Calculated properties

compound	case	functional	remark	C_Q(¹⁷O) [MHz]
amorphous form of InGaZnO₄	O atom (bonded to 1 In, 1 Ga and 1 Zn; 2.98 Å from the defect) at an O vacancy holding one H (charge -1; as H on metal; the missing O was bonded to 1 In, 2 Ga and 1 Zn; nearest metals Zn at 1.8 Å, Ga at 2.2 Å, Ga at 2.4 Å, In at 2.5 Å and Ga at 2.9 Å)	LAK on r2SCAN geometries	such values missed their lab check; a learned potential made the glass; it may ionize in a larger cell; metals trap two of the electrons, and in HSE06 such forms are almost never as stable as charge +1; includes a lasting rearrangement of the glass	4.72